Calculated properties

An O atom (neighbours Ga at 1.90 Å (which has 4 O), Zn at 1.98 Å (4 O), Zn at 1.99 Å (4 O), Zn at 2.03 Å (4 O)) in a-GaZnO (Ga:Zn = 1:1) (defect-free, quenched sample 7, 1 eV broadening, energy scale calibrated to ZnO's measured peak) was studied in r2SCAN with half a core hole (remark: such values missed their lab check; a learned potential made the glass), where its O K-edge absorption onset at a cross section of 0.25 Mb equals 532.73 eV, its intensity-weighted mean energy of the O K-edge absorption (528–548 eV) equals 538.96 eV, its X-ray absorption peak energy E_p (O K edge, 1st of 2 peaks) equals 535.8 eV and its energy position of oxygen K-edge XANES peak 2 of 2 equals 538.7 eV.

Within r2SCAN with a full core hole, an O atom (neighbours Ga at 1.84 Å (which has 4 O), Ga at 1.88 Å (5 O), Zn at 2.03 Å (4 O)) in amorphous In-Ga-Zn-O (In:Ga:Zn = 1:2:1) (defect-free, quenched sample 5, 1 eV broadening, energy scale calibrated to ZnO's measured peak) (remark: such values missed their lab check; a learned potential made the glass) is found to have an O K-edge absorption onset at a cross section of 0.25 Mb of 532.46 eV, an intensity-weighted mean energy of the O K-edge absorption (528–548 eV) of 538.46 eV, a X-ray absorption peak energy E_p (O K edge, 1st of 2 peaks) of 536.1 eV and an energy position of oxygen K-edge XANES peak 2 of 2 of 545.0 eV.

Within r2SCAN with half a core hole, an O atom (neighbours In at 2.06 Å (which has 5 O), In at 2.15 Å (5 O), In at 2.20 Å (5 O), In at 2.33 Å (6 O)) in In₂O₃ in the amorphous phase (defect-free, quenched sample 6, 1 eV broadening, energy scale calibrated to ZnO's measured peak) (remark: such values missed their lab check; a learned potential made the glass) is found to have an O K-edge absorption onset at a cross section of 0.25 Mb of 531.45 eV, an intensity-weighted mean energy of the O K-edge absorption (528–548 eV) of 538.48 eV, a X-ray absorption peak energy E_p (O K edge, 1st of 2 peaks) of 533.5 eV and an energy position of oxygen K-edge XANES peak 2 of 2 of 540.9 eV.

An O atom (of a hydroxyl; neighbours In at 2.13 Å (which has 6 O), In at 2.19 Å (5 O), In at 2.30 Å (6 O); H at 1.000 Å; 1.0 Å from the defect) at interstitial H (charge +1; as a hydroxyl; nearest metals Ga at 2.5 Å, In at 2.6 Å, In at 2.6 Å, In at 2.9 Å and In at 2.9 Å) in a-InGaO (In:Ga = 1:2) (1 eV broadening, energy scale calibrated to ZnO's measured peak) was studied in r2SCAN with half a core hole (remark: such values missed their lab check; a learned potential made the glass; includes a lasting rearrangement of the glass), where its O K-edge absorption onset at a cross section of 0.25 Mb equals 533.08 eV, its intensity-weighted mean energy of the O K-edge absorption (528–548 eV) equals 540.32 eV, its X-ray absorption peak energy E_p (O K edge, 1st of 3 peaks) equals 535.0 eV, its energy position of oxygen K-edge XANES peak 2 of 3 equals 540.2 eV and its photon energy at the 3rd of 3 O K-edge absorption maxima equals 541.5 eV.

Within r2SCAN with half a core hole, an O atom (neighbours In at 2.06 Å (which has 4 O), In at 2.16 Å (5 O), Zn at 2.16 Å (4 O), In at 2.34 Å (6 O); 2.42 Å from the defect) at an O vacancy (charge +2; the missing O was bonded to 2 In and 2 Zn; nearest metals Zn at 1.9 Å, Zn at 2.3 Å, In at 2.3 Å, In at 3.0 Å and Zn at 3.3 Å) in low-density a-InGaZnO₄ (ρ = 4.75 g/cm³) (1 eV broadening, energy scale calibrated to ZnO's measured peak) (remark: such values missed their lab check; a learned potential made the glass; the structure isn't a minimum in HSE06; includes a lasting rearrangement of the glass) is found to have an O K-edge absorption onset at a cross section of 0.25 Mb of 531.14 eV, an intensity-weighted mean energy of the O K-edge absorption (528–548 eV) of 538.22 eV, a X-ray absorption peak energy E_p (O K edge, 1st of 3 peaks) of 533.3 eV, an energy position of oxygen K-edge XANES peak 2 of 3 of 538.0 eV and a photon energy at the 3rd of 3 O K-edge absorption maxima of 540.5 eV.

Within LAK with a full core hole on r2SCAN geometries, an O atom (neighbours Ga at 1.82 Å (which has 4 O), In at 2.08 Å (4 O), In at 2.17 Å (5 O); 2.42 Å from the defect) at an O vacancy (charge +2; the missing O was bonded to 3 In and 1 Ga; nearest metals Ga at 2.2 Å, In at 2.3 Å, In at 2.8 Å and Ga at 3.9 Å) in amorphous In-Ga-Zn-O (In:Ga:Zn = 10:1:1) (1 eV broadening, energy scale calibrated to ZnO's measured peak) (remark: such values missed their lab check; a learned potential made the glass; includes a lasting rearrangement of the glass) is found to have an O K-edge absorption onset at a cross section of 0.25 Mb of 531.62 eV, an intensity-weighted mean energy of the O K-edge absorption (528–548 eV) of 538.22 eV, a X-ray absorption peak energy E_p (O K edge, 1st of 2 peaks) of 534.1 eV and an energy position of oxygen K-edge XANES peak 2 of 2 of 536.0 eV.

An O atom (neighbours Zn at 1.95 Å (which has 4 O), Zn at 1.96 Å (4 O), In at 2.09 Å (5 O), Zn at 2.14 Å (4 O)) in a-InZnO (In:Zn = 1:2) (defect-free, quenched sample 7, 1 eV broadening, energy scale calibrated to ZnO's measured peak) was studied in r2SCAN with a full core hole (remark: such values missed their lab check; a learned potential made the glass), where its O K-edge absorption onset at a cross section of 0.25 Mb equals 531.92 eV, its intensity-weighted mean energy of the O K-edge absorption (528–548 eV) equals 538.46 eV, its X-ray absorption peak energy E_p (O K edge, 1st of 3 peaks) equals 534.0 eV, its energy position of oxygen K-edge XANES peak 2 of 3 equals 535.3 eV and its photon energy at the 3rd of 3 O K-edge absorption maxima equals 538.6 eV.

Within r2SCAN with a full core hole, an O atom (neighbours Zn at 1.98 Å (which has 4 O), Zn at 1.98 Å (4 O), Zn at 2.09 Å (4 O), In at 2.10 Å (5 O); 2.54 Å from the defect) at an O vacancy (charge +2; the missing O was bonded to 1 In, 1 Ga and 2 Zn; nearest metals Zn at 2.1 Å, Zn at 2.3 Å, In at 2.4 Å, Ga at 2.4 Å and Zn at 3.3 Å) in amorphous In-Ga-Zn oxide (In:Ga:Zn = 2:1:3) (1 eV broadening, energy scale calibrated to ZnO's measured peak) (remark: such values missed their lab check; a learned potential made the glass) is found to have an O K-edge absorption onset at a cross section of 0.25 Mb of 531.61 eV, an intensity-weighted mean energy of the O K-edge absorption (528–548 eV) of 538.40 eV, a X-ray absorption peak energy E_p (O K edge, 1st of 4 peaks) of 533.7 eV, an energy position of oxygen K-edge XANES peak 2 of 4 of 535.4 eV, a photon energy at the 3rd of 4 O K-edge absorption maxima of 537.8 eV and an O K-edge XANES peak energy (peak 4 of 4) of 541.7 eV.

An O atom (neighbours Ga at 1.85 Å (which has 4 O), Ga at 1.88 Å (4 O), Zn at 1.96 Å (5 O), In at 2.52 Å (6 O)) in amorphous In-Ga-Zn-O (In:Ga:Zn = 3:2:1) (defect-free, quenched sample 3, 1 eV broadening, energy scale calibrated to ZnO's measured peak) was studied in r2SCAN with half a core hole (remark: such values missed their lab check; a learned potential made the glass), where its O K-edge absorption onset at a cross section of 0.25 Mb equals 532.71 eV, its intensity-weighted mean energy of the O K-edge absorption (528–548 eV) equals 539.31 eV, its X-ray absorption peak energy E_p (O K edge, 1st of 2 peaks) equals 536.0 eV and its energy position of oxygen K-edge XANES peak 2 of 2 equals 540.1 eV.

An O atom (neighbours Ga at 1.90 Å (which has 5 O), In at 2.13 Å (5 O), In at 2.23 Å (6 O), In at 2.52 Å (7 O)) in a-InGaO (In:Ga = 2:1) (defect-free, quenched sample 7, 1 eV broadening, energy scale calibrated to ZnO's measured peak) was studied in LAK with a full core hole on r2SCAN geometries (remark: such values missed their lab check; a learned potential made the glass), where its O K-edge absorption onset at a cross section of 0.25 Mb equals 531.60 eV, its intensity-weighted mean energy of the O K-edge absorption (528–548 eV) equals 538.62 eV, its X-ray absorption peak energy E_p (O K edge, 1st of 3 peaks) equals 533.2 eV, its energy position of oxygen K-edge XANES peak 2 of 3 equals 538.0 eV and its photon energy at the 3rd of 3 O K-edge absorption maxima equals 539.7 eV.

Within LAK with a full core hole on r2SCAN geometries, an O atom (neighbours Ga at 1.82 Å (which has 4 O), Ga at 1.83 Å (4 O), Ga at 2.18 Å (5 O); 2.43 Å from the defect) at an O vacancy (charge +2; the missing O was bonded to 3 Ga; nearest metals Ga at 1.9 Å, Ga at 2.1 Å, Ga at 2.4 Å, Ga at 3.5 Å and Ga at 3.5 Å) in Ga₂O₃ in the amorphous phase (1 eV broadening, energy scale calibrated to ZnO's measured peak) (remark: such values missed their lab check; a learned potential made the glass) is found to have an O K-edge absorption onset at a cross section of 0.25 Mb of 531.83 eV, an intensity-weighted mean energy of the O K-edge absorption (528–548 eV) of 538.78 eV, a X-ray absorption peak energy E_p (O K edge, 1st of 3 peaks) of 534.5 eV, an energy position of oxygen K-edge XANES peak 2 of 3 of 537.6 eV and a photon energy at the 3rd of 3 O K-edge absorption maxima of 540.4 eV.

The O atom (of those within 4 Å) whose 1s level changes most at an O vacancy (charge +2) in a-InGaO (In:Ga = 1:5) was studied in LAK with a full core hole on r2SCAN geometries (remark: such values missed their lab check; a learned potential made the glass; some sites aren't minima in HSE06; most sites include a lasting rearrangement of the glass), where its mean O K-edge absorption onset over 38 sites (cross-section threshold 0.25 Mb, 1 eV broadening, calibrated to the measured ZnO peak) equals 532.34 eV, its O K-edge XANES onset energy (minimum across 38 sites, 0.25 Mb cross-section criterion, 1 eV broadening, energy scale aligned with the measured ZnO peak) equals 529.85 eV, its highest O K-edge XAS onset energy among 38 sites (at a cross section of 0.25 Mb, broadened by 1 eV, aligned to the experimental ZnO peak) equals 533.38 eV, its 1σ spread in the O K-edge onset energy across 38 sites equals 0.63 eV, its site-averaged O K-edge XANES onset energy (4 sites with 2 Ga nearest neighbors, 0.25 Mb cross-section criterion, 1 eV broadening, energy scale aligned with the measured ZnO peak) equals 531.55 eV and its site-averaged O K-edge XANES onset energy (20 sites with 3 Ga nearest neighbors, 0.25 Mb cross-section criterion, 1 eV broadening, energy scale aligned with the measured ZnO peak) equals 532.64 eV.

An O atom (neighbours Ga at 1.86 Å (which has 5 O), Ga at 1.90 Å (4 O), Zn at 2.04 Å (4 O), Zn at 2.17 Å (4 O)) in a-GaZnO (Ga:Zn = 1:5) (defect-free, quenched sample 6, 1 eV broadening, energy scale calibrated to ZnO's measured peak) was studied in r2SCAN with a full core hole (remark: such values missed their lab check; a learned potential made the glass), where its O K-edge absorption onset at a cross section of 0.25 Mb equals 532.86 eV, its intensity-weighted mean energy of the O K-edge absorption (528–548 eV) equals 538.76 eV, its X-ray absorption peak energy E_p (O K edge, 1st of 3 peaks) equals 535.1 eV, its energy position of oxygen K-edge XANES peak 2 of 3 equals 540.2 eV and its photon energy at the 3rd of 3 O K-edge absorption maxima equals 542.4 eV.

An O atom (neighbours Zn at 1.97 Å (which has 4 O), Zn at 1.98 Å (4 O), In at 2.06 Å (4 O), In at 2.35 Å (6 O)) in amorphous In-Zn oxide (In:Zn = 2:1) (defect-free, quenched sample 5, 1 eV broadening, energy scale calibrated to ZnO's measured peak) was studied in r2SCAN with a full core hole (remark: such values missed their lab check; a learned potential made the glass), where its O K-edge absorption onset at a cross section of 0.25 Mb equals 531.27 eV, its intensity-weighted mean energy of the O K-edge absorption (528–548 eV) equals 538.58 eV, its X-ray absorption peak energy E_p (O K edge, 1st of 3 peaks) equals 535.5 eV, its energy position of oxygen K-edge XANES peak 2 of 3 equals 539.0 eV and its photon energy at the 3rd of 3 O K-edge absorption maxima equals 541.3 eV.

An O atom (neighbours Ga at 1.85 Å (which has 4 O), In at 2.15 Å (5 O), In at 2.22 Å (6 O), In at 2.23 Å (5 O); 1.47 Å from the defect) at an O vacancy (charge +2; the missing O was bonded to 3 In and 1 Ga; nearest metals In at 2.0 Å, In at 2.1 Å, Ga at 2.3 Å, In at 2.5 Å and Ga at 3.3 Å) in a-InGaO (In:Ga = 1:1) (1 eV broadening, energy scale calibrated to ZnO's measured peak) was studied in r2SCAN with half a core hole (remark: such values missed their lab check; a learned potential made the glass), where its O K-edge absorption onset at a cross section of 0.25 Mb equals 531.91 eV, its intensity-weighted mean energy of the O K-edge absorption (528–548 eV) equals 539.03 eV, its X-ray absorption peak energy E_p (O K edge, 1st of 3 peaks) equals 533.7 eV, its energy position of oxygen K-edge XANES peak 2 of 3 equals 539.4 eV and its photon energy at the 3rd of 3 O K-edge absorption maxima equals 544.4 eV.

Within r2SCAN with half a core hole, an O atom (neighbours In at 2.11 Å (which has 5 O), In at 2.16 Å (6 O), In at 2.31 Å (6 O), In at 2.36 Å (6 O)) in a-InZnO (In:Zn = 5:1) (defect-free, quenched sample 3, 1 eV broadening, energy scale calibrated to ZnO's measured peak) (remark: such values missed their lab check; a learned potential made the glass) is found to have an O K-edge absorption onset at a cross section of 0.25 Mb of 531.24 eV, an intensity-weighted mean energy of the O K-edge absorption (528–548 eV) of 538.11 eV, a X-ray absorption peak energy E_p (O K edge, 1st of 2 peaks) of 533.8 eV and an energy position of oxygen K-edge XANES peak 2 of 2 of 538.4 eV.

Within r2SCAN with half a core hole, an O atom (of a hydroxyl; neighbours Zn at 2.04 Å (which has 4 O), Zn at 2.05 Å (4 O), Zn at 2.12 Å (4 O); H at 0.979 Å; 0.98 Å from the defect) at interstitial H (charge +1; as a hydroxyl; nearest metals Zn at 2.3 Å, Zn at 2.4 Å, Ga at 2.5 Å, Zn at 2.5 Å and Zn at 2.5 Å) in a-GaZnO (Ga:Zn = 1:2) (1 eV broadening, energy scale calibrated to ZnO's measured peak) (remark: such values missed their lab check; a learned potential made the glass) is found to have an O K-edge absorption onset at a cross section of 0.25 Mb of 533.72 eV, an intensity-weighted mean energy of the O K-edge absorption (528–548 eV) of 540.06 eV and an energy of the sole O K-edge XANES peak of 539.4 eV.

An O atom (neighbours Ga at 1.83 Å (which has 4 O), Zn at 1.98 Å (4 O), In at 2.25 Å (5 O)) in amorphous In-Ga-Zn oxide (In:Ga:Zn = 2:1:2) (defect-free, quenched sample 7, 1 eV broadening, energy scale calibrated to ZnO's measured peak) was studied in LAK with a full core hole on r2SCAN geometries (remark: such values missed their lab check; a learned potential made the glass), where its O K-edge absorption onset at a cross section of 0.25 Mb equals 531.56 eV, its intensity-weighted mean energy of the O K-edge absorption (528–548 eV) equals 537.98 eV, its X-ray absorption peak energy E_p (O K edge, 1st of 3 peaks) equals 533.3 eV, its energy position of oxygen K-edge XANES peak 2 of 3 equals 535.3 eV and its photon energy at the 3rd of 3 O K-edge absorption maxima equals 541.2 eV.

Within r2SCAN with half a core hole, an O atom (neighbours Ga at 1.80 Å (which has 4 O), Ga at 1.86 Å (4 O), Zn at 2.05 Å (5 O); 3.01 Å from the defect) at an O vacancy (charge 0; the missing O was bonded to 1 In and 2 Ga; nearest metals Ga at 1.8 Å, In at 1.8 Å, Ga at 2.8 Å, Ga at 3.3 Å and Zn at 3.3 Å) in amorphous In-Ga-Zn-O (In:Ga:Zn = 1:3:2) (1 eV broadening, energy scale calibrated to ZnO's measured peak) (remark: such values missed their lab check; a learned potential made the glass) is found to have an O K-edge absorption onset at a cross section of 0.25 Mb of 531.60 eV, an intensity-weighted mean energy of the O K-edge absorption (528–548 eV) of 539.47 eV, a X-ray absorption peak energy E_p (O K edge, 1st of 4 peaks) of 535.1 eV, an energy position of oxygen K-edge XANES peak 2 of 4 of 538.4 eV, a photon energy at the 3rd of 4 O K-edge absorption maxima of 540.9 eV and an O K-edge XANES peak energy (peak 4 of 4) of 545.5 eV.

An O atom (neighbours Zn at 1.92 Å (which has 4 O), Zn at 2.01 Å (4 O), Zn at 2.03 Å (4 O), Zn at 2.18 Å (5 O)) in a-InZnO (In:Zn = 1:5) (defect-free, quenched sample 5, 1 eV broadening, energy scale calibrated to ZnO's measured peak) was studied in r2SCAN with half a core hole (remark: such values missed their lab check; a learned potential made the glass), where its O K-edge absorption onset at a cross section of 0.25 Mb equals 531.32 eV, its intensity-weighted mean energy of the O K-edge absorption (528–548 eV) equals 538.72 eV, its X-ray absorption peak energy E_p (O K edge, 1st of 4 peaks) equals 535.2 eV, its energy position of oxygen K-edge XANES peak 2 of 4 equals 537.5 eV, its photon energy at the 3rd of 4 O K-edge absorption maxima equals 542.2 eV and its O K-edge XANES peak energy (peak 4 of 4) equals 545.1 eV.

Within r2SCAN with a full core hole, an O atom (neighbours Ga at 1.88 Å (which has 4 O), Ga at 1.88 Å (5 O), Ga at 2.05 Å (6 O)) in a-GaZnO (Ga:Zn = 5:1) (defect-free, quenched sample 2, rearranged to a lower form, 1 eV broadening, energy scale calibrated to ZnO's measured peak) (remark: such values missed their lab check; a learned potential made the glass) is found to have an O K-edge absorption onset at a cross section of 0.25 Mb of 532.55 eV, an intensity-weighted mean energy of the O K-edge absorption (528–548 eV) of 538.65 eV, a X-ray absorption peak energy E_p (O K edge, 1st of 2 peaks) of 535.5 eV and an energy position of oxygen K-edge XANES peak 2 of 2 of 538.1 eV.

An O atom (neighbours Ga at 1.89 Å (which has 4 O), In at 2.09 Å (5 O), In at 2.11 Å (5 O)) in amorphous In-Ga-Zn-O (In:Ga:Zn = 2:1:1) (defect-free, quenched sample 6, 1 eV broadening, energy scale calibrated to ZnO's measured peak) was studied in r2SCAN with half a core hole (remark: such values missed their lab check; a learned potential made the glass), where its O K-edge absorption onset at a cross section of 0.25 Mb equals 531.72 eV, its intensity-weighted mean energy of the O K-edge absorption (528–548 eV) equals 538.78 eV, its X-ray absorption peak energy E_p (O K edge, 1st of 2 peaks) equals 532.9 eV and its energy position of oxygen K-edge XANES peak 2 of 2 equals 538.7 eV.

Within r2SCAN with a full core hole, an O atom (neighbours Ga at 1.80 Å (which has 4 O), Zn at 1.94 Å (4 O), Zn at 1.99 Å (4 O)) in amorphous In-Ga-Zn-O (In:Ga:Zn = 1:3:6) (defect-free, quenched sample 7, 1 eV broadening, energy scale calibrated to ZnO's measured peak) (remark: such values missed their lab check; a learned potential made the glass) is found to have an O K-edge absorption onset at a cross section of 0.25 Mb of 532.16 eV, an intensity-weighted mean energy of the O K-edge absorption (528–548 eV) of 538.71 eV, a X-ray absorption peak energy E_p (O K edge, 1st of 2 peaks) of 537.4 eV and an energy position of oxygen K-edge XANES peak 2 of 2 of 546.2 eV.

Within LAK with a full core hole on r2SCAN geometries, an O atom (of a hydroxyl; neighbours Ga at 1.87 Å (which has 5 O), Ga at 1.98 Å (5 O); H at 0.980 Å; 0.98 Å from the defect) at interstitial H (charge +1; as a hydroxyl; nearest metals Ga at 2.4 Å, Zn at 2.5 Å, Ga at 2.6 Å, Ga at 3.0 Å and Ga at 3.1 Å) in a-GaZnO (Ga:Zn = 2:1) (1 eV broadening, energy scale calibrated to ZnO's measured peak) (remark: such values missed their lab check; a learned potential made the glass) is found to have an O K-edge absorption onset at a cross section of 0.25 Mb of 534.03 eV, an intensity-weighted mean energy of the O K-edge absorption (528–548 eV) of 540.04 eV, a X-ray absorption peak energy E_p (O K edge, 1st of 3 peaks) of 535.4 eV, an energy position of oxygen K-edge XANES peak 2 of 3 of 540.3 eV and a photon energy at the 3rd of 3 O K-edge absorption maxima of 545.6 eV.

Within r2SCAN with a full core hole, an O atom (neighbours Ga at 1.77 Å (which has 4 O), Zn at 1.89 Å (3 O), Zn at 1.97 Å (4 O); 2.94 Å from the defect) at an O vacancy (charge +2; the missing O was bonded to 3 Ga; nearest metals Ga at 2.3 Å, Ga at 2.3 Å, Ga at 2.9 Å, Zn at 3.0 Å and Ga at 3.0 Å) in amorphous In-Ga-Zn-O (In:Ga:Zn = 1:4:1) (1 eV broadening, energy scale calibrated to ZnO's measured peak) (remark: such values missed their lab check; a learned potential made the glass; includes a lasting rearrangement of the glass) is found to have an O K-edge absorption onset at a cross section of 0.25 Mb of 532.07 eV, an intensity-weighted mean energy of the O K-edge absorption (528–548 eV) of 538.62 eV, a X-ray absorption peak energy E_p (O K edge, 1st of 3 peaks) of 534.7 eV, an energy position of oxygen K-edge XANES peak 2 of 3 of 537.3 eV and a photon energy at the 3rd of 3 O K-edge absorption maxima of 543.4 eV.

Within r2SCAN with a full core hole, an O atom (neighbours Zn at 1.90 Å (which has 4 O), Zn at 1.97 Å (4 O), Zn at 2.01 Å (4 O), In at 2.07 Å (5 O); 2.3 Å from the defect) at an O vacancy (charge +2; the missing O was bonded to 2 In and 2 Zn; nearest metals In at 2.2 Å, Zn at 2.3 Å, Zn at 2.5 Å, In at 2.7 Å and Zn at 2.9 Å) in a-InZnO (In:Zn = 1:1) (1 eV broadening, energy scale calibrated to ZnO's measured peak) (remark: such values missed their lab check; a learned potential made the glass; includes a lasting rearrangement of the glass) is found to have an O K-edge absorption onset at a cross section of 0.25 Mb of 531.98 eV, an intensity-weighted mean energy of the O K-edge absorption (528–548 eV) of 538.80 eV, a X-ray absorption peak energy E_p (O K edge, 1st of 3 peaks) of 536.5 eV, an energy position of oxygen K-edge XANES peak 2 of 3 of 540.4 eV and a photon energy at the 3rd of 3 O K-edge absorption maxima of 546.4 eV.

Within r2SCAN with half a core hole, an O atom (neighbours Ga at 1.83 Å (which has 4 O), Zn at 1.96 Å (4 O), In at 2.10 Å (5 O)) in amorphous In-Ga-Zn oxide (In:Ga:Zn = 4:2:3) (defect-free, quenched sample 6, 1 eV broadening, energy scale calibrated to ZnO's measured peak) (remark: such values missed their lab check; a learned potential made the glass) is found to have an O K-edge absorption onset at a cross section of 0.25 Mb of 531.93 eV, an intensity-weighted mean energy of the O K-edge absorption (528–548 eV) of 538.75 eV, a X-ray absorption peak energy E_p (O K edge, 1st of 4 peaks) of 535.3 eV, an energy position of oxygen K-edge XANES peak 2 of 4 of 538.2 eV, a photon energy at the 3rd of 4 O K-edge absorption maxima of 540.8 eV and an O K-edge XANES peak energy (peak 4 of 4) of 545.1 eV.

An O atom (neighbours Ga at 1.79 Å (which has 4 O), Zn at 2.05 Å (4 O), In at 2.15 Å (5 O), Zn at 2.39 Å (4 O)) in amorphous In-Ga-Zn oxide (In:Ga:Zn = 1:1:2) (defect-free, quenched sample 7, 1 eV broadening, energy scale calibrated to ZnO's measured peak) was studied in r2SCAN with half a core hole (remark: such values missed their lab check; a learned potential made the glass), where its O K-edge absorption onset at a cross section of 0.25 Mb equals 531.32 eV, its intensity-weighted mean energy of the O K-edge absorption (528–548 eV) equals 538.91 eV, its X-ray absorption peak energy E_p (O K edge, 1st of 3 peaks) equals 532.7 eV, its energy position of oxygen K-edge XANES peak 2 of 3 equals 535.6 eV and its photon energy at the 3rd of 3 O K-edge absorption maxima equals 538.4 eV.

The mean spectrum of 8 random O atoms in amorphous In-Ga-Zn-O (In:Ga:Zn = 4:1:1) (defect-free, quenched sample 5, 1 eV broadening, energy scale calibrated to ZnO's measured peak) was studied in LAK with a full core hole on r2SCAN geometries (remark: such values missed their lab check; a learned potential made the glass), where its O K-edge absorption onset at a cross section of 0.25 Mb equals 531.60 eV, its intensity-weighted mean energy of the O K-edge absorption (528–548 eV) equals 538.30 eV, its X-ray absorption peak energy E_p (O K edge, 1st of 2 peaks) equals 533.6 eV and its energy position of oxygen K-edge XANES peak 2 of 2 equals 539.0 eV.

An O atom (neighbours Zn at 2.04 Å (which has 4 O), In at 2.11 Å (6 O), In at 2.30 Å (6 O), In at 2.36 Å (6 O)) in amorphous In-Ga-Zn-O (In:Ga:Zn = 5:1:6) (defect-free, quenched sample 7, 1 eV broadening, energy scale calibrated to ZnO's measured peak) was studied in r2SCAN with a full core hole (remark: such values missed their lab check; a learned potential made the glass), where its O K-edge absorption onset at a cross section of 0.25 Mb equals 531.32 eV, its intensity-weighted mean energy of the O K-edge absorption (528–548 eV) equals 538.15 eV, its X-ray absorption peak energy E_p (O K edge, 1st of 2 peaks) equals 533.2 eV and its energy position of oxygen K-edge XANES peak 2 of 2 equals 537.2 eV.

Within r2SCAN with a full core hole, an O atom (neighbours Ga at 1.84 Å (which has 4 O), Ga at 1.97 Å (5 O), In at 2.09 Å (6 O)) in amorphous In-Ga-Zn oxide (In:Ga:Zn = 2:3:1) (defect-free, quenched sample 8, 1 eV broadening, energy scale calibrated to ZnO's measured peak) (remark: such values missed their lab check; a learned potential made the glass) is found to have an O K-edge absorption onset at a cross section of 0.25 Mb of 532.34 eV, an intensity-weighted mean energy of the O K-edge absorption (528–548 eV) of 538.41 eV, a X-ray absorption peak energy E_p (O K edge, 1st of 3 peaks) of 534.5 eV, an energy position of oxygen K-edge XANES peak 2 of 3 of 536.5 eV and a photon energy at the 3rd of 3 O K-edge absorption maxima of 538.9 eV.

An O atom (neighbours Zn at 1.97 Å (which has 4 O), Zn at 2.02 Å (4 O), Zn at 2.04 Å (4 O), In at 2.22 Å (6 O)) in a-InZnO (In:Zn = 1:3) (defect-free, quenched sample 5, 1 eV broadening, energy scale calibrated to ZnO's measured peak) was studied in LAK with a full core hole on r2SCAN geometries (remark: such values missed their lab check; a learned potential made the glass), where its O K-edge absorption onset at a cross section of 0.25 Mb equals 531.93 eV, its intensity-weighted mean energy of the O K-edge absorption (528–548 eV) equals 538.13 eV, its X-ray absorption peak energy E_p (O K edge, 1st of 2 peaks) equals 535.2 eV and its energy position of oxygen K-edge XANES peak 2 of 2 equals 545.2 eV.